DFT results

Task: estimate the mBEEF result for Zr12In3Ga (P4/mmm).
Answer: density of states within about 0.4 eV of the Fermi level 0.899 states/eV per atom

Q: What does SOGGA give for substitutional I on the Te site in NaCl-type InTe (1 of 16 replaced) (remark: doubtful)?
A: The substitution energy is 0.06 eV.

Task: estimate the r²SCAN result for ordered GaP0.75As0.25 (Cmc21).
Answer: lattice constant a 7.763 Å, lattice constant b 13.43 Å and lattice constant c 6.396 Å

Q: What does r²SCAN give for substitutional Al on the Hg site (site 1 of 3) in MgHg3Zn2Te6 (P3m1) (1 of 9 replaced)?
A: The lattice constant a is 4.527 Å, the lattice constant c is 22.18 Å, the mean distance from the doped site to its 4 nearest neighbours is 2.640 Å and the change in volume per atom is -0.129 %.